First-principles data

Q: What does RPBE on r2SCAN geometries give for Ir dissolved in hexagonal Hf (P6_3/mmc, #194) (remark: the same calculation in r2SCAN missed its lab check; this route is in doubt)?
A: The equilibrium interstitial diffusion activation energy Q, measured from its lowest-energy site is 1.91 eV.

Q: What does RPBE on r2SCAN geometries give for Li dissolved in cubic RuSi (Pm-3m, #221) (rich limits set by the pure elements or spontaneous vacancies, ignoring other compounds) (remark: not checked against measurements)?
A: The activation energy for interstitial diffusion at equilibrium under Ru-rich conditions, referenced to the most stable site is 6.31 eV and the activation energy for interstitial diffusion at equilibrium under Si-rich conditions, referenced to the most stable site is 5.84 eV.

Task: estimate the r2SCAN meta-GGA result for Na dissolved in cubic Mo3Si (Pm-3n, #223) (rich limits set by the pure elements or spontaneous vacancies, ignoring other compounds) (remark: not checked against measurements).
Answer: activation energy for interstitial diffusion at equilibrium under Mo-rich conditions, referenced to the most stable site 6.81 eV and activation energy for interstitial diffusion at equilibrium under Si-rich conditions, referenced to the most stable site 7.25 eV

Task: estimate the RPBE on r2SCAN geometries result for Mo dissolved in hexagonal Pd2Si (P-62m, #189) (rich limits set by the pure elements or spontaneous vacancies, ignoring other compounds) (remark: not checked against measurements; a lower, disordered structure isn't counted; this route is in doubt).
Answer: activation energy for interstitial diffusion at equilibrium under Pd-rich conditions, referenced to the most stable site 2.59 eV and activation energy for interstitial diffusion at equilibrium under Si-rich conditions, referenced to the most stable site 3.20 eV